isolated neutral S–Ti atom pair, lowest electronic state found, head-on collision, by centre-of-mass energy by scalar-relativistic PBE0 (remark: not checked against measurements) -> distance of closest approach at 1 eV 1.577 Å, distance of closest approach at 3 eV 1.522 Å, distance of closest approach at 10 eV 1.388 Å, distance of closest approach at 30 eV 1.186 Å, distance of closest approach at 100 eV 0.925 Å, distance of closest approach at 300 eV 0.699 Å
Si28B24N54C8H10 model of amorphous SiBCN with 8 at.% hydrogen, reaction Si-C + H2 → Si-H + H-C of one molecule with one Si-C bond, at one 1.77 Å bond picked for a low transition state and for a low product, with the attacked Si bonded to 2 N and 1 C, and the leaving C to 1 B and 2 Si at angles of 110° and 117° to the bond by rev-vdW-DF2 on r2SCAN+rVV10 geometries (remark: barely checked against measurements; the glass is a bond-switching model; other bonds change too; this glass's gap and easiest reactions may be those of defects; probably about 0.2 eV too low, to judge by coupled cluster on molecules; the attacked bond doesn't fully break) -> E_TS (vs. free gas + empty glass) 0.87 eV, activation energy E_a from the lowest-energy pre-reaction state at the bond 1.01 eV
gaseous TaF3(NH2), name: amidotrifluorotantalum by B2GP-PLYP-D3(BJ)//ωB97X-D3(BJ) (remark: not checked against measurements) -> IE_v 7.84 eV, IP_ad 6.72 eV, EA_v 0.40 eV, adiabatic electron affinity (EA_a) 1.46 eV, vertical electron detachment energy of the anion 1.84 eV
amorphous In-Ga-Zn oxide (In:Ga:Zn = 10:1:1), In atom (bonded to 5 O at 2.09 to 2.23 Å), defect-free, quenched sample 4 by LAK on r2SCAN geometries (remark: such values missed their lab check, which had only other elements; a learned potential made the glass; the sign means little, as η is near 1) -> quadrupole coupling constant C_Q of ¹¹⁵In 131 MHz
Σ83 (735)[11-2] symmetric tilt grain boundary in rock-salt TiC by DFT (r2SCAN) -> distance from the center of the largest interstitial hole to the nearest nucleus 2.08 Å
α-AlF3(01-12) at its fivefold-coordinated site, top Al atom (originally bonded to 5 F) carrying 2 acac (the surface has 2 F fewer), 1.92 nm² cell by r2SCAN+rVV10 (remark: a state may be metastable) -> atomic charge of Al from Bader analysis 2.65 e, sum of the Bader charges of the ligands -1.65 e, outward shift of the Al atom 0.30 Å, shortest aluminum–surface bond length 1.80 Å, number of remaining Al–surface bonds 4
bare Ir(111) surface, surface Ir atom (bonded to 9 Ir, and to Br of the adsorbate; level with the adsorbate-free surface's top heavy atom; one of 6 alike) beside reacted Br2 (split into 2 × Br (on Ir)), coverage 0.98 per nm² by r2SCAN ΔSCF on r2SCAN+rVV10 geometries (remark: other products may be lower) -> Fermi-referenced Ir 4f7/2 XPS binding energy calibrated to a single measured peak 60.45 eV, ΔBE(Ir 4f7/2) vs. the substrate peak -0.36 eV, Ir 4f7/2 CLS in the initial-state approximation, relative to the substrate peak -0.33 eV, final-state (screening) contribution to the Ir 4f7/2 binding energy shift from the substrate line -0.03 eV
ordered Ge0.25Si0.75 (P-4m2), Na_Si, an ordered alloy, on the 2g site with 2 Si + 2 Ge neighbours at a mean 2.38 Å by G0W0 from r2SCAN + r2SCAN relaxation energies (remark: a charge may not be stable; a doubtful quasiparticle; not converged with the cell's size; not checked against measurements) -> transition level (0/-2) above E_v 1.00 eV
InP, Sb_In, charge +2, atom: In with 4 P at 2.54 to 2.63 Å, 4.2 Å from the defect by r2SCAN ΔSCF (remark: such values missed their lab check, which had only other elements; one k-point can split like atoms by about 0.3 eV) -> In 3d core-level binding energy shift from the defect-free crystal 0.55 eV, In 3d initial-state CLS vs. defect-free bulk 0.56 eV, final-state contribution to the In 3d core-level shift relative to the perfect crystal -0.01 eV
CHCC(ads) on CoSi(100) with Co/Si termination by rev-vdW-DF2 -> shortest C-Si distance (adsorbate C, surface Si) 1.85 Å, shortest C-Co distance (adsorbate C, surface Co) 1.98 Å, C–C bond distance in the adsorbate 1.40 Å, intra-adsorbate C–H bond length 1.09 Å
otherwise H-passivated Si(001)-2×1 surface, reaction Si2H6(g) → SiH3* + SiH3* (dissociative adsorption) at neighbouring atoms of two dimers in one row (bare Ge and bare Ge), 2.36 nm² cell by r2SCAN+rVV10 -> TS bond distance Si-Ge, shorter of the two bonds formed in the reaction 2.82 Å, distance between Si and Ge at the transition state, the longer of two bonds the reaction forms 2.92 Å, R(Si-Si) in the transition-state geometry, bond broken 2.41 Å, lower bound on the imaginary mode frequency at the first-order saddle point 101 cm^-1
Rh(acac)2 adsorbed on Al/Rh-terminated RhAl(110), acac: acetylacetonate by rev-vdW-DF2 -> net Bader charge of the adsorbate -2.26 e, ΔΦ_ads at an area of 1.77 nm² per adsorbate -0.94 eV, harmonic ν_max of the adsorbate 3058 cm^-1
[Pt(C2H3N3)(H2O)3]²⁺ dissolved in water, square planar, singlet, ligand bound by 1 ring N, protonated at ring N; ligand, in any protonation state: 1,2,4-triazole by B3LYP-D4/C-PCM with no outer waters -> Pt–N(ring) distance 1.985 Å, shortest Pt–O(water) distance 2.042 Å, longest Pt–OH2 bond length 2.076 Å
Y–O bond cleavage in the yttrium silicate cluster model Y(OH)2(H2O)–OSi(OH)3 by aqueous H2O2 with the reagent's O–O bond left intact, 3 further explicit waters, etchant at 1 mol/L, a path on which the metal first binds the new group by LC-ωPBE-D3(BJ)/SMD//B3LYP-D4 (remark: this method missed its lab check; includes the metal's uptake of water; the metal may hold too few waters; forms with a further bridge, which can be much lower, were left out) -> Gibbs energy change ΔG for forming the prereaction complex from the separated reactants at 25 °C -47.1 kJ mol⁻¹, ΔG_TS1 relative to the sum of the isolated reactants (Y–O bond making, T = 25 °C) -27.9 kJ mol⁻¹, free energy of intermediate 1 (bond not yet cleaved, new ligand other than water bound to the metal) at 25 °C with respect to the separated reactants -41.6 kJ mol⁻¹, Gibbs free energy of TS2 (2 H transfers) relative to the separated reactants at 25 °C -29.0 kJ mol⁻¹, Gibbs free energy change at 25 °C from the separated reactants to the second intermediate, with the bond intact and a new non-water ligand on the metal center -53.6 kJ mol⁻¹, Gibbs energy ΔG of transition state 3 (involving 2 hydrogen transfers) at 25 °C referenced to the reactants at infinite separation -33.3 kJ mol⁻¹
gas-phase ion-pair formation e⁻ + SbCl2(OEt) → SbCl(OEt)⁺ + Cl⁻ + e⁻ by B2GP-PLYP-D3(BJ)//ωB97X-D3(BJ) (remark: not checked against measurements) -> 0 K thermochemical limit for the reaction 7.45 eV
first intermediate in the aqueous oxidation of the Si-Si bond of SiH2(OH)-SiH3 (a cluster model of silicon) by H2O2, 3 further explicit waters, etchant at 1 mol/L, multistep oxidation; at this point: adduct by B3LYP-D4/C-PCM -> interatomic distance r(Si-Si) for the bond to the departing group 2.366 Å
RuP (Pnma) by rev-vdW-DF2 (remark: has imaginary modes) -> atomic volume 13.5 Å3/atom
*WO2I → *WOI + *O on t-WSi2(112) (tetragonal phase, Si-terminated) by RPBE//rev-vdW-DF2 (remark: this method puts whole depositions too far uphill; the surface itself rearranges) -> ΔE of reaction with adsorbates at infinite separation 0.15 eV
otherwise H-passivated Si(001)-(2×1) surface, band of the antisymmetric deformation of CH3 bonded to Ge (2 modes per cell) at the reacting site after the step SiH3CH3(g) → SiH3* + CH3* (at neighbouring atoms of two dimers in one row (bare Ge and bare Ge)), 2.4 nm² cell by DFT-PBEsol (remark: not checked against measurements; the product may have lower forms) -> IR intensity per cell from the dynamic dipole normal to the surface 1.6 km/mol
amorphous In-Ga-Zn oxide (In:Ga:Zn = 1:1:2), Zn atom (bonded to 5 O; to 4 O without the defect; 2.65 Å from the defect) at interstitial H (charge +1; as a hydroxyl; nearest metals Zn at 2.5 Å, Zn at 2.6 Å, In at 2.7 Å, In at 2.8 Å and Ga at 2.9 Å) by DFT (r2SCAN) (remark: not checked against measurements; a learned potential made the glass; includes a lasting rearrangement of the glass; without the cell's charged background, about 0.2 eV higher per unit of positive charge; with the core hole its sign may differ) -> Zn 1s XPS binding energy shift (initial-state approximation) referenced to the mean of all Zn sites in the defect-free film 0.01 eV, Zn 1s binding energy shift in the initial-state approximation, relative to the same atom without the defect 0.00 eV
solid Al(thf)Cl3, molecular crystal, space group P21, hypothetical packing copied from the Ga analogue by r2SCAN+rVV10//rev-vdW-DF2 (remark: the same calculation in rev-vdW-DF2 missed its lab check on differences between like compounds; melting and decomposition are ignored) -> log₁₀[p_vap(25 °C)/Pa] -2.2, log₁₀[p_vap(75 °C)/Pa] 0.3, log₁₀[p_vap(125 °C)/Pa] 2.2, log₁₀[p_vap(175 °C)/Pa] 3.7, sublimation temperature at 1 Torr vapor pressure 395 K
a shorted capacitor of tetragonal (P4mm) PbTiO3 (001) between Pd(001) electrodes, 16 cation planes thick, ending in TiO2 below and PbO above, fcc Pd strained to fit the film, abrupt single-domain model, at the top electrode by PBEsol on r2SCAN+rVV10 geometries (remark: the same calculation in r2SCAN+rVV10 missed its lab check; carriers spilled into the film in r2SCAN+rVV10, so barriers and fields reflect a pinned band edge, not the interface; includes any change in the interface's bonding) -> change in electron barrier height on polarisation reversal (pointing away from the electrode minus towards it) 0.70 eV
[Sb(C2O4)(OH)(H2O)] (solvent: water), seesaw, singlet, ligand bound by 2 carboxyl O; ligand, in any protonation state: oxalate by B3LYP-D4/C-PCM with 12 explicit outer waters -> average bond distance between Sb and the carboxyl O of the ligand 2.175 Å, mean Sb–O(hydroxo) distance 1.993 Å, mean antimony–oxygen distance for inner-sphere water ligands 2.254 Å, total number of HBs donated to the outer solvating waters 3, number of hydrogen bonds donated to the solute by outer-shell water molecules 5
bare Cu(111) surface, O atom (in OH; bonded to H, and to 3 Cu of the surface) of reacted HO2 (split into OH (on Cu) and O (on Cu)), coverage 1.14 per nm² by PBEsol ΔSCF on r2SCAN+rVV10 geometries (remark: other products may be lower) -> Fermi-referenced O 1s XPS binding energy calibrated to a single measured peak 531.27 eV
monoclinic HfO2 (P21/c), N_i, charge +3 by DFT (r2SCAN) (remark: such values missed their lab check) -> initial-state ΔBE(O 1s) vs. defect-free crystal (single atom at r = 4.4 Å from defect center) 0.98 eV
pristine Ru(0001), tetrakis(tert-butoxo)hafnium adsorbed on a full inhibitor layer of acetylacetone (enol) (bound by Hacac → C5H7O2* + ½ H2; 2.5 per nm²), less one molecule per cell,, 1.57 nm² cell, gas at 10 Pa by transition-state theory on r2SCAN+rVV10 (remark: not checked against measurements; with estimated vibrations) -> log10 θ_mol,eq (fractional, non-reactive) at 250 °C -5.5
the gas-phase abstraction MoBr4 + H → MoBr3 + HBr by PW6B95-D3(BJ)//ωB97X-D3(BJ) (remark: the same calculation in ωB97M-V missed its lab check on activation energies) -> 298 K activation enthalpy along the spin-quartet route from the free reactants 6.2 kJ mol⁻¹
one substitutional phosphorus atom on the molybdenum sublattice 2.3 Å beneath the Mo/Si-terminated (110) facet of tetragonal-phase MoSi2, P relaxes off the site by BEEF-vdW on rescaled rev-vdW-DF2 geometries (remark: the same calculation in rev-vdW-DF2 missed its lab check on pure metals; metastable, as a structure with a displaced host atom lies lower) -> substitutional impurity formation energy (μ_P set by gaseous PH3 minus 3/2 H2, μ_Mo by bulk solid Mo) 3.57 eV, energy of segregation from the corresponding site 4.6 Å deep to this site (negative if favorable) -1.00 eV
cubic Y2O3 (Ia-3), Cl on O's site, charge +1, atom: O with 4 Y at 2.14 to 2.36 Å, 4.7 Å from the defect by r2SCAN ΔSCF (remark: such values missed their lab check) -> O 1s core-level binding energy shift from the defect-free crystal 0.55 eV, O 1s initial-state CLS vs. defect-free bulk 0.48 eV, final-state contribution to the O 1s core-level shift relative to the perfect crystal 0.07 eV
I⁻ production by DEA to gas-phase SiHFI with SiHF as the neutral fragment by CCSD(T)//ωB97X-D3(BJ) (remark: not checked against measurements) -> 0 K thermochemical limit for the reaction -1.14 eV
β-Si3N4, Cr_Si, net spin 2 μB at charge 0 and 3 μB at charge -1 by DFT (r2SCAN) (remark: such values missed their lab check) -> FWHM at 0 K of the luminescence from electron capture by a centre of charge 0 0.58 eV, free-to-bound emission linewidth at 0 K (hole capture in charge state -1) 0.58 eV
non-crystalline In–Ga–Zn oxide with [In]:[Ga]:[Zn] = 4:2:3, O atom (bonded to 2 Ga and 2 Zn; 2.77 Å from the defect) at an O vacancy holding one H (charge +1; as H on metal; the missing O was bonded to 2 In and 2 Zn; nearest metals In at 2.0 Å, Zn at 2.2 Å, In at 2.3 Å, Zn at 2.6 Å and In at 3.4 Å) by DFT (r2SCAN) (remark: such values missed their lab check; a learned potential made the glass) -> NQCC C_Q for ¹⁷O 3.01 MHz, electric field gradient asymmetry parameter 0.61